[DFT (PBE)] Na6PdAu2 [Immm]: theoretical band gap = 0.00 eV
[r2SCAN+U] potassium chromium vanadium fluoride (KCrVF6) [Cmc21, no. 36]: largest atomic moment = 2.35 μB, magnetisation = 0.00 T, lead of parallel spins over the best other order = -71 meV per magnetic atom
[r2SCAN+U] LiCrO2 [Pmmn]: density = 4.32 g/cm³, energy above competing phases = 44 meV/atom
[DFT (PBE)] BaB3C3 [Pm-3n, no. 223]: shear modulus = 171 GPa, Young's modulus = 406 GPa